DFT results

crystal  system  method  remark  lower limit of log10 of the uptake rate on Ru(0001) over that on SiOCH (150 °C)  upper limit of log10 of the uptake rate on Ru(0001) over that on SiOCH (150 °C)
bare Ru(0001) versus methylated amorphous SiO2 (a model of SiOCH), with 2.8 Si-CH3 and 1.4 OH per nm²  initial uptake of bis(ethylcyclopentadienyl)ruthenium after the inhibitor diethyl sulfide (100 Pa; a layer with a one-molecule gap in each cell wherever it stays), precursor at 10 Pa  transition-state theory on r2SCAN+rVV10 (no better than guessing on published processes)  this method missed its lab check on sticking probabilities; first steps on ideal surfaces, not a film's selectivity; one patch of a glass that a learned potential made; the limits are for a further step that takes 1 s or no time; the slab may have a lower form; this approach missed its lab check on selectivity; uptake on Ru(0001) is rough; uptake on SiOCH may be too high  18.8  22.8